ZrCl4 adsorbed on a full inhibitor layer of butanethiol (bound by BuSH + OH* → C4H9S* + H2O; 3.3 per nm²) on amorphous HfO$_2$ with 6.7 OH/nm² (lateral cell area: 1.19 nm²) was studied in transition-state theory on r2SCAN+rVV10 (remark: not checked against measurements; one patch of a glass that a learned potential made; with estimated vibrations), where its Arrhenius activation energy for molecular desorption (250 °C) equals 1.56 eV, its log10 of the frequency factor for molecular desorption in s⁻¹ at 250 °C equals 19.1, its log10 of the molecular desorption rate constant in s⁻¹ at 150 °C equals 0.5, its log10 of the molecular desorption rate constant in s⁻¹ at 250 °C equals 4.0 and its log10 of the molecular desorption rate constant in s⁻¹ at 350 °C equals 6.5.

Within transition-state theory on rev-vdW-DF2//r2SCAN+rVV10, MoCl5 adsorbed on a full inhibitor layer of (dimethylamino)dimethyl(octyl)silane (bound by SiMe2(nOct)(NMe2) + H* → SiC10H23* + C2H7N; 2.8 per nm²), less one molecule per cell, on amorphous SiO$_2$ with 4.1 OH/nm² (lateral cell area: 1.45 nm²) (remark: not checked against measurements; a better pose may have been missed; one patch of a glass that a learned potential made; the reference layer relaxed to a lower form; the slab has a lower form; with estimated vibrations) is found to have an Arrhenius activation energy for molecular desorption (400 °C) of 0.47 eV, a log10 of the molecular desorption rate constant in s⁻¹ at 250 °C of 12.0 and a log10 of the molecular desorption rate constant in s⁻¹ at 400 °C of 13.0.